Simulation summary

reaction Si2H6* → 2 SiH3* on Si-terminated CoSi2(111) precovered with 2.7 Me-amd per nm², 1.49 nm² cell, Me-amd: N,N'-dimethylacetamidinate by rev-vdW-DF2 (remark: this method missed its lab check on clean surfaces' barriers; the layer has a lower arrangement that the search missed; the layer rearranges into a lower form than its reference; no saddle, and the path may rise further) -> highest energy on the proposed pathway, referenced to products adsorbed on separate slabs 2.64 eV
decomposition of surface-bound SiH₄ to surface-bound SiH₃ and H on Rh(211) with 5.6 coadsorbed Cl atoms per nm², surface cell area 1.07 nm² by r2SCAN+rVV10//rev-vdW-DF2 (remark: the same calculation in rev-vdW-DF2 missed its lab check on clean surfaces' barriers; an adsorbed state may be short-lived; no saddle, as the path falls straight to the products; the slab's lower magnetic state isn't used; the top lies below the separated reactants or products) -> highest energy on the proposed pathway, referenced to products adsorbed on separate slabs 2.71 eV